DFT results

formula; symmetry; experiment; method; result
Ti5Bi; P21/m; -; r²SCAN+rVV10; "crystal density 6.77 g cm⁻³; energy relative to the most stable decomposition products 7 meV atom⁻¹; cohesive energy 4.65 eV per atom; total density of states (TDOS) at EF 0.66 per eV per atom"
MgMo3S4; P-1; -; r²SCAN+rVV10; "crystal density 5.22 g cm⁻³; energy relative to the most stable decomposition products -9 meV atom⁻¹; cohesive energy 4.99 eV per atom"
Ag8PdGa7O16; C2/m; -; HSE06; "crystal density 7.28 g cm⁻³; energy relative to the most stable decomposition products 13 meV atom⁻¹"
V6O13; C2/m; density 3.91 g/cm³; HSE06; "crystal density 3.95 g cm⁻³; energy relative to the most stable decomposition products 30 meV atom⁻¹"
LaSbO4; P21/c; -; r²SCAN+rVV10; "crystal density 6.18 g cm⁻³; energy relative to the most stable decomposition products -36 meV atom⁻¹; cohesive energy 5.67 eV per atom"
Nb3B2; P4/mbm; density 8 g/cm³ (X-ray); LDA; "crystal density 8.17 g cm⁻³; energy relative to the most stable decomposition products -21 meV atom⁻¹; total density of states (TDOS) at EF 0.29 per eV per atom"
FeRh7; P4332; -; r²SCAN; "crystal density 11.85 g cm⁻³; energy relative to the most stable decomposition products 23 meV atom⁻¹; cohesive energy 5.39 eV per atom; total density of states (TDOS) at EF 1.07 per eV per atom"
CeRu2Si2; I4/mmm; -; r²SCAN; "crystal density 7.72 g cm⁻³; energy relative to the most stable decomposition products -158 meV atom⁻¹; cohesive energy 6.12 eV per atom; total density of states (TDOS) at EF 0.64 per eV per atom"
Sb2S; P21/m; -; r²SCAN+D4; "crystal density 4.73 g cm⁻³; energy relative to the most stable decomposition products 122 meV atom⁻¹; total density of states (TDOS) at EF 0.02 per eV per atom"
lithium indium oxide (LiInO2); R-3m; -; r²SCAN; "crystal density 5.86 g cm⁻³; energy relative to the most stable decomposition products 18 meV atom⁻¹; cohesive energy 4.35 eV per atom"
Er5Ge3C; P63/mcm; -; r²SCAN; "crystal density 9.13 g cm⁻³; energy relative to the most stable decomposition products 15 meV atom⁻¹; total density of states (TDOS) at EF 0.68 per eV per atom"
CaLaCrMoO6; Pc; -; r²SCAN; "crystal density 5.92 g cm⁻³; energy relative to the most stable decomposition products 45 meV atom⁻¹; cohesive energy 6.09 eV per atom"
DyCuGe; P63mc; -; r²SCAN; "crystal density 8.84 g cm⁻³; energy relative to the most stable decomposition products -59 meV atom⁻¹; total density of states (TDOS) at EF 0.15 per eV per atom"
YCu4P2; P42/mnm; -; r²SCAN; "crystal density 6.85 g cm⁻³; energy relative to the most stable decomposition products -7 meV atom⁻¹; cohesive energy 4.39 eV per atom; total density of states (TDOS) at EF 0.23 per eV per atom"
Lu5Pd4Si6; C2/m; -; r²SCAN; "crystal density 9.06 g cm⁻³; energy relative to the most stable decomposition products 58 meV atom⁻¹; cohesive energy 5.33 eV per atom; total density of states (TDOS) at EF 0.37 per eV per atom"
Sc4Sb3Se; Cmmm; -; r²SCAN+rVV10; "crystal density 5.42 g cm⁻³; energy relative to the most stable decomposition products 13 meV atom⁻¹; cohesive energy 4.80 eV per atom; total density of states (TDOS) at EF 0.28 per eV per atom"
In36RhTe17Se18; P3m1; -; r²SCAN+rVV10; "crystal density 5.70 g cm⁻³; energy relative to the most stable decomposition products 62 meV atom⁻¹; cohesive energy 3.16 eV per atom; total density of states (TDOS) at EF 0.12 per eV per atom"
Ta2WRe; Fm-3m; -; revTPSS; "crystal density 18.78 g cm⁻³; total density of states (TDOS) at EF 0.45 per eV per atom"
Gd3YTa12O36; Cm; -; r²SCAN; "crystal density 8.44 g cm⁻³; energy relative to the most stable decomposition products 1 meV atom⁻¹; cohesive energy 7.41 eV per atom"
Cu63Sb; Fm-3m; -; r²SCAN; "crystal density 9.21 g cm⁻³; energy relative to the most stable decomposition products 12 meV atom⁻¹; cohesive energy 3.86 eV per atom; total density of states (TDOS) at EF 0.28 per eV per atom"
La3Ni4Ga7; C2/m; -; r²SCAN+rVV10; "crystal density 7.58 g cm⁻³; energy relative to the most stable decomposition products 87 meV atom⁻¹; cohesive energy 4.39 eV per atom; total density of states (TDOS) at EF 0.54 per eV per atom"
MnTi7F24; P-1; -; r²SCAN+U; "crystal density 3.12 g cm⁻³; energy relative to the most stable decomposition products 4 meV atom⁻¹"
Cu2GeTe2S; Imm2; -; r²SCAN; "crystal density 5.67 g cm⁻³; energy relative to the most stable decomposition products 57 meV atom⁻¹; cohesive energy 3.36 eV per atom; total density of states (TDOS) at EF 0.22 per eV per atom"
Ge4SeS3; P-1; -; r²SCAN; "crystal density 4.24 g cm⁻³; energy relative to the most stable decomposition products 46 meV atom⁻¹; cohesive energy 3.60 eV per atom"
PrCuGe2; Cmcm; -; r²SCAN; "crystal density 7.42 g cm⁻³; energy relative to the most stable decomposition products 0 meV atom⁻¹; total density of states (TDOS) at EF 0.22 per eV per atom"
II-Ni4Nb2O9; -; -; r²SCAN+U; "crystal density 5.90 g cm⁻³; energy relative to the most stable decomposition products 12 meV atom⁻¹"
Zn2FeCr3O8; R-3m; -; r²SCAN; "crystal density 5.39 g cm⁻³; energy relative to the most stable decomposition products 7 meV atom⁻¹; cohesive energy 5.03 eV per atom"
Ga7VMo8O32; Fmm2; -; r²SCAN+U; "crystal density 5.92 g cm⁻³; energy relative to the most stable decomposition products 23 meV atom⁻¹"
AgZn2BO4; Pmn21; -; r²SCAN; "crystal density 6.20 g cm⁻³; energy relative to the most stable decomposition products 38 meV atom⁻¹; cohesive energy 4.56 eV per atom"
ScB4; P4/mbm; -; r²SCAN+rVV10; "crystal density 3.13 g cm⁻³; energy relative to the most stable decomposition products 31 meV atom⁻¹; cohesive energy 6.42 eV per atom; total density of states (TDOS) at EF 0.11 per eV per atom"
CdInAsS; R3m; -; r²SCAN; "crystal density 5.14 g cm⁻³; energy relative to the most stable decomposition products 20 meV atom⁻¹; cohesive energy 2.89 eV per atom"
CdZn2S3; Cc; -; r²SCAN; "crystal density 4.41 g cm⁻³; energy relative to the most stable decomposition products 10 meV atom⁻¹; cohesive energy 3.05 eV per atom"